Simulation summary

With DFT-HSE06, we obtain for MnP-type NiSi [Pnma] (+2% biaxial strain in the (100) plane, other dimensions held) (remark: doubtful) a DOS near E_F (about ±0.2 eV) of 0.210 states/eV per atom. With DFT (LDA), we obtain for TiMoGe2Si2 [Amm2] (-2% uniaxial strain along [001]) a DOS near E_F (about ±0.2 eV) of 0.427 states/eV per atom, a strain energy E_s of 6.062 meV atom⁻¹ and a uniaxial normal stress (compression negative) of -6.925 GPa. With DFT-r2SCAN, we obtain for ZnTlAsSe [R3m] a DOS near E_F (about ±0.2 eV) of 0.024 states/eV per atom. With r²SCAN+rVV10, we obtain for Ba2ZnCuP2 [P-6m2] a DOS near E_F (about ±0.2 eV) of 0.409 states/eV per atom, a near-E_F spin polarization of -8.72 % and a maximum local spin moment of 0.055 μ_B. Calculations on YCuAu4 [R3m] with SCAN yield a DOS near E_F (about ±0.2 eV) of 0.519 states/eV per atom. With rev-vdW-DF2, we obtain for Ti2InC [P63/mmc] (+3.6% biaxial strain in the (10-10) plane) a DOS near E_F (about ±0.2 eV) of 0.351 states/eV per atom. With BEEF-vdW, we obtain for SrIrSn [P4/nmm] a DOS near E_F (about ±0.2 eV) of 0.586 states/eV per atom. With r²SCAN+SOC, we obtain for Lu2AlSi2 [Immm] (keeping the Hf2AlSi2 lattice) a DOS near E_F (about ±0.2 eV) of 0.396 states/eV per atom. With HSEsol+SOC, we obtain for Zr2ZnIn [Cmmm] a DOS near E_F (about ±0.2 eV) of 0.564 states/eV per atom and a mean Fermi speed of 4.007 10⁵ m/s. With BLYP, we obtain for HfIr2In [I4/mmm] a DOS near E_F (about ±0.2 eV) of 0.247 states/eV per atom and a mean Fermi speed of 8.189 10⁵ m/s. With AM05, we obtain for Mn2AlPb [I4mm] a DOS near E_F (about ±0.2 eV) of 0.820 states/eV per atom and a mean Fermi speed of 1.742 10⁵ m/s. Calculations on GdCuMnGe2 [I-4m2] (-3.6% (100) biaxial strain) with DFT-HSE06 yield a DOS near E_F (about ±0.2 eV) of 0.280 states/eV per atom, a near-E_F spin polarization of -44.22 %, a maximum local spin moment of 7.158 μ_B, a strain energy E_s of 30.89 meV atom⁻¹ and a mean in-plane stress σ_∥ (positive = tensile) of -8.086 GPa.